Calculations on Ti2Ni9As in P4/mmm, #123 with r²SCAN yield a titanium electric field gradient (Vzz) of 0.24 ×10²¹ V/m², an electric field gradient asymmetry η at the titanium nucleus of 0.00, an unsigned quadrupole coupling constant (QCC) of Ti of 1.42 MHz, a highest-frequency Ti NQR line of 0.305 MHz, an arsenic electric field gradient (Vzz) of 2.94 ×10²¹ V/m² and an electric field gradient asymmetry η at the arsenic nucleus of 0.00.
Calculations on gamma-Na2ZrF6 with r²SCAN yield a zirconium electric field gradient (Vzz) of -6.04 ×10²¹ V/m², an electric field gradient asymmetry η at the zirconium nucleus of 0.47, an unsigned quadrupole coupling constant (QCC) of Zr of 25.7 MHz and a highest-frequency Zr NQR line of 7.41 MHz.
Calculations on Ga2BiSb in I-42d with r²SCAN+rVV10 yield a gallium electric field gradient (Vzz) of 1.09 ×10²¹ V/m², an electric field gradient asymmetry η at the gallium nucleus of 0.94, an unsigned quadrupole coupling constant (QCC) of Ga of 4.52 MHz, a highest-frequency Ga NQR line of 2.57 MHz, a bismuth electric field gradient (Vzz) of -0.19 ×10²¹ V/m² and an electric field gradient asymmetry η at the bismuth nucleus of 0.00.
With r²SCAN, we obtain for Zr4RhPd in Cmmm a rhodium electric field gradient (Vzz) of -3.70 ×10²¹ V/m², an electric field gradient asymmetry η at the rhodium nucleus of 0.01, a palladium electric field gradient (Vzz) of -6.27 ×10²¹ V/m², an electric field gradient asymmetry η at the palladium nucleus of 0.02, an unsigned quadrupole coupling constant (QCC) of Pd of 100 MHz and a highest-frequency Pd NQR line of 30.0 MHz.
Calculations on NiIr3 in P-6m2, #187 with r²SCAN yield a nickel electric field gradient (Vzz) of 0.73 ×10²¹ V/m², an electric field gradient asymmetry η at the nickel nucleus of 0.00, an unsigned quadrupole coupling constant (QCC) of Ni of 2.86 MHz and a highest-frequency Ni NQR line of 1.43 MHz.
With r²SCAN+rVV10, we obtain for Rb2SrI2Cl2 in I4/mmm, #139 a chlorine electric field gradient (Vzz) of -1.12 ×10²¹ V/m², an electric field gradient asymmetry η at the chlorine nucleus of 0.17, an unsigned quadrupole coupling constant (QCC) of Cl of 2.20 MHz and a highest-frequency Cl NQR line of 1.11 MHz.
With r²SCAN, we obtain for Mg2Rh3Sn in Cmmm a magnesium electric field gradient (Vzz) of -0.21 ×10²¹ V/m², an electric field gradient asymmetry η at the magnesium nucleus of 0.88, an unsigned quadrupole coupling constant (QCC) of Mg of 1.02 MHz, a highest-frequency Mg NQR line of 0.276 MHz, a tin electric field gradient (Vzz) of 6.58 ×10²¹ V/m² and an electric field gradient asymmetry η at the tin nucleus of 0.47.
With r²SCAN, we obtain for MgZn2S3 in Imm2 a magnesium electric field gradient (Vzz) of -0.23 ×10²¹ V/m², an electric field gradient asymmetry η at the magnesium nucleus of 0.39, an unsigned quadrupole coupling constant (QCC) of Mg of 1.09 MHz, a highest-frequency Mg NQR line of 0.318 MHz, a zinc electric field gradient (Vzz) of -0.34 ×10²¹ V/m² and an electric field gradient asymmetry η at the zinc nucleus of 0.82.
With r²SCAN, we obtain for Ti6PdAs2 in P-62m, #189 an arsenic electric field gradient (Vzz) of 2.23 ×10²¹ V/m², an electric field gradient asymmetry η at the arsenic nucleus of 0.00, an unsigned quadrupole coupling constant (QCC) of As of 16.8 MHz and a highest-frequency As NQR line of 8.39 MHz.
Calculations on LaNi2SnSb in P4/nmm, #129 with r²SCAN yield an antimony electric field gradient (Vzz) of -18.8 ×10²¹ V/m², an electric field gradient asymmetry η at the antimony nucleus of 0.00, an unsigned quadrupole coupling constant (QCC) of Sb of 247 MHz and a highest-frequency Sb NQR line of 74.2 MHz.
With r²SCAN, we obtain for BaTaF7 in P21/m a barium electric field gradient (Vzz) of 3.22 ×10²¹ V/m², an electric field gradient asymmetry η at the barium nucleus of 0.81, an unsigned quadrupole coupling constant (QCC) of Ba of 18.4 MHz, a highest-frequency Ba NQR line of 10.2 MHz, a tantalum electric field gradient (Vzz) of -8.23 ×10²¹ V/m² and an electric field gradient asymmetry η at the tantalum nucleus of 0.26.
Calculations on TaSe2I2 in C2/m, #12 with r²SCAN+rVV10 yield a tantalum electric field gradient (Vzz) of 18.8 ×10²¹ V/m², an electric field gradient asymmetry η at the tantalum nucleus of 0.40, an unsigned quadrupole coupling constant (QCC) of Ta of 1445 MHz, a highest-frequency Ta NQR line of 304 MHz, an iodine electric field gradient (Vzz) of -40.9 ×10²¹ V/m² and an electric field gradient asymmetry η at the iodine nucleus of 0.80.